Calculated properties

Crystal, Case, Theory, Remark, Vertical level above valence band of 4H-SiC (charge +1 to 0) [eV], Relaxation energy after the vertical transition (charge +1 to 0) [eV], Vertical level above valence band of 4H-SiC (charge 0 to +1) [eV], Relaxation energy after the vertical transition (charge 0 to +1) [eV], Mass-weighted displacement ΔQ between the charge states (+1/0) [amu^½ Å]
C vacancy (V_C) near the interface of SiO2 with the polar basal faces of 4H-SiC, "in 4H-SiC, 3.1 Å from interface 2 on the C face (000-1) facing SiO2, bonded to 4 Si", HSE06, one site in one model; the carrier is trapped on other atoms nearby; this method missed its lab check; includes rebonding, 2.49, 0.95, 0.65, 0.88, 7.0